crystal, system, theory, remark, result
amorphous HfO2 with 6.7 F per nm², "reaction C4H9S* → C4H8 + S* + H* at a full inhibitor layer of butanethiol (bound by BuSH + F* → C4H9S* + HF; 4.2 per nm²), 1.19 nm² cell", transition-state theory on r2SCAN+rVV10, this method missed its lab check on layers' densities and losses; one patch of a glass that a learned potential made; the slab has a lower form, Arrhenius parameter E_a for the forward rate constant at 250 °C 2.17 eV; log10 of the forward pre-exponential factor (in s⁻¹) at 250 °C 13.2; log10 of the first-order rate constant of the forward reaction in s⁻¹ at 250 °C -7.7; log10 of the back-reaction rate constant in s⁻¹ at 250 °C 1.6; Arrhenius activation energy for desorption of the gaseous product at 250 °C 0.40 eV; log10 of the prefactor of desorption of the gaseous product in s⁻¹ at 250 °C 16.3
amorphous SiO2 surface with an OH density of 4.1 nm⁻², "reaction C5H10F3OSi* + H* → C5H11F3OSi at a full inhibitor layer of (dimethylamino)dimethyl(3,3,3-trifluoropropyl)silane (bound by SiMe2(C2H4CF3)(NMe2) + H* → SiC5H10F3* + C2H7N; 2.1 per nm²), surface cell area 1.45 nm²", HSE06-D3(BJ)//r2SCAN+rVV10, r2SCAN+rVV10 missed its lab check on layers' densities and losses; one patch of a glass that a learned potential made; the reference surface relaxed to a lower form; the slab has a lower form, "heat of reaction at the DFT energy level (ΔE), to adsorbed products 2.03 eV; reaction energy with products at infinite separation 2.90 eV; E_des of the gaseous product 0.88 eV"